Simulation summary

When cesium lithium nickel fluoride (CsLiNiF$_6$) [#216] is calculated with PBE (remark: doubtful), the hole mass (harmonic mean over directions) is 5.545 m_e.

We ran HSE06@PBE on CdHgS2 [R3m] (+1% uniaxial strain along [11-20]) and found that its calculated smallest direct gap is 0.947 eV.

When ordered Hf$_{0.5}$Zr$_{0.5}$N [#187] (constrained to the HfTiN$_2$ lattice) is calculated with PBE, the mean distance to the nearest neighbour is 2.207 Å and the mean distance from the Zr site to its 6 nearest neighbours is 2.213 Å.

When cobalt hafnium germanide (Co$_4$Hf$_4$Ge$_7$) [#139] (+0.5% biaxial strain parallel to (001)) is calculated with r²SCAN (remark: doubtful: the average over energy may be far from the value at the Fermi level itself, and can even change the other way), the density of states within about 0.4 eV of the Fermi level is 0.515 states/eV per atom.

We ran PET-OMAD-S (machine-learned potential) on ordered Ge$_{0.25}$Si$_{0.75}$ [#10] (under uniaxial strain of +0.5% in the [100] direction) and found that its lowest optical phonon at the zone centre (negative if imaginary) is 69.24 cm⁻¹.

When MgZn3S4 [P3m1] (-1.2% uniaxial strain along [0001]) is calculated with PET-MAD-S 1.6 (machine-learned potential), the volume is 20.3 Å³/atom.

When SrPbNb2O6 [P4/mmm] is calculated with r²SCAN, the density of states within about 0.2 eV of the Fermi level is 0.307 states/eV per atom.

We ran r²SCAN on C15 Pt$_2$Ca [#227] and found that its volume is 18.7 Å³/atom.

We ran PET-OMat-S (machine-learned potential) on MnPtNi6 [Fm-3m] (+2.25% uniaxial strain along [001]) and found that its volume is 11.8 Å³/atom.

When ordered Sn$_{0.5}$Ge$_{0.5}$ [#194] is calculated with LDA (remark: doubtful), the mean Fermi velocity is 10.19 10⁵ m/s and the energy relative to the I-4m2 structure is 41.53 meV/atom.

When LaOH [#70] (P = 12 GPa) is calculated with PBE, the mean electron effective mass is 0.52 m_e.

When ordered Ge$_{1.5}$Si$_{1.5}$N$_4$ [#174] (under uniaxial strain of +1% in the [0001] direction) is calculated with HSE06@PBE, the calculated band gap is 4.66 eV.

We ran LDA on intermetallic Pd$_3$Ni [#15] and found that its volume is 13.3 Å³/atom.

We ran PET-OMAD-S+D3(BJ) (machine-learned potential) on ordered Ge$_{0.125}$Si$_{0.875}$C [#6] and found that its formation energy is -0.22 eV/atom.

We ran PBEsol on sodium magnesium arsenide (NaMgAs) [#129] and found that its bulk modulus is 35 GPa.

We ran PBE on intermetallic Ti$_5$Sn$_3$ [#193] (+1.2% biaxial strain parallel to (0001)) and found that its density of states within about 0.4 eV of the Fermi level is 0.972 states/eV per atom, its energy relative to the unstrained cell is 4.192 meV/atom and its mean in-plane stress, positive in tension is 3.096 GPa.

When Mg$_3$S$_2$Se [#187] is calculated with PBEsol, the calculated smallest direct gap is 2.097 eV.

When intermetallic PdNi$_9$Al$_2$ [#123] (biaxially strained by -3% in the (001) plane, cell otherwise fixed) is calculated with LDA (remark: doubtful), the net magnetic moment is 0.17 μB/atom.

When Cd2ZnSeTe2 [P3m1] is calculated with PET-OMAD-S (machine-learned potential) (remark: without LO-TO splitting), the highest zone-center phonon frequency is 189 cm-1.

When ZrSiC$_2$ [#186] is calculated with WC, the hole mass (harmonic mean over directions) is 0.969 m_e.

When intermetallic PtNi$_5$ [#65] (under uniaxial strain of -1% in the [001] direction) is calculated with PBE, the lattice constant a is 3.629 Å, the lattice constant b is 10.83 Å, the lattice constant c is 3.582 Å, the density is 11.52 g/cm³, the mean distance to the nearest neighbour is 2.502 Å and the shortest distance from Ni to its first shell of neighbours is 2.478 Å.

When intermetallic LiMgBi [#129] is calculated with r²SCAN, the density of states within about 0.2 eV of the Fermi level is 0.164 states/eV per atom, the shear modulus (Hill average) is 23.59 GPa, the Young's modulus (Hill average) is 58.48 GPa, the elastic constant C11 is 71.68 GPa, the elastic constant C12 is 26.35 GPa and the elastic constant C13 is 19.30 GPa.

We ran LDA on LiPd4Au2Cd [Pmmm] and found that its density of states within about 0.2 eV of the Fermi level is 0.411 states/eV per atom.

We ran LAK on ordered Hf$_{0.25}$Zr$_{0.5}$Ti$_{0.25}$N [#10] and found that its density of states within about 0.2 eV of the Fermi level is 0.377 states/eV per atom.